Simulation summary

| formula | theory | remark | reaction threshold energy from thermochemistry at 0 K [eV] |
|---|---|---|---|
| gas-phase dissociative ionization e⁻ + AsCl2(OiPr) → AsCl2⁺ + OiPr + 2 e⁻ | r2SCAN-D4//ωB97X-D3(BJ) | not checked against measurements | 11.73 |
| the gas-phase ion-pair formation e⁻ + As(NEt2)2(OH) → As(NEt2)2⁺ + OH⁻ + e⁻ | r2SCAN-D4//ωB97X-D3(BJ) | not checked against measurements | 7.47 |
| gas-phase ion-pair formation e⁻ + ScH(NMe2)2 → Sc(NMe2)2⁺ + H⁻ + e⁻ | ωB97M-V//ωB97X-D3(BJ) | not checked against measurements | 7.78 |
| gas-phase dissociative ionization e⁻ + SiF4(NHMe2) → SiF3(NHMe2) + F⁺ + 2 e⁻ | CCSD(T)//ωB97X-D3(BJ) | not checked against measurements | 24.23 |